Simulation summary

| formula | space group | theory | result |
|---|---|---|---|
| CsKSiSe2S | C2/m | hybrid DFT (HSE06) | computed smallest direct band-gap energy Eg,dir 3.48 eV; computed band gap including spin-orbit coupling 3.44 eV |
| SrU(BO3)2 | R-3 | hybrid DFT (HSE06) | size of the largest magnetic moment inside any uranium atomic sphere 1.71 Bohr magnetons |